Simulation summary

We ran SevenNet-0 (machine-learned potential) on monoclinic TiNiAl$_4$ in P2/c and found that its energy per atom referenced to the F222 atomic arrangement is -83.98 meV per atom.